CuSbOS (R3m) by GGA-PBE -> C33 75.07 GPa, C44 18.16 GPa, ν (Hill average) 0.368, longitudinal sound velocity vl (polycrystalline) 4.230 km s⁻¹, isotropic aggregate VS 1.933 km s⁻¹, Debye temperature from elastic constants 248.8 K
WMo2O6 (P3m1) by r2SCAN+rVV10 -> effective mass of electrons 0.64 mₑ
BaCd2Sb2 (P-3m1), in the unit cell of BaCd2As2 by GGA-PBE -> theoretical band-gap energy 0.30 eV
NbTaC2 (P4/mmm) by GGA-PBE -> C13 102.0 GPa, C33 757.5 GPa, C44 186.1 GPa, ν (Hill average) 0.205, longitudinal sound velocity vl (polycrystalline) 7.527 km s⁻¹, isotropic aggregate VS 4.586 km s⁻¹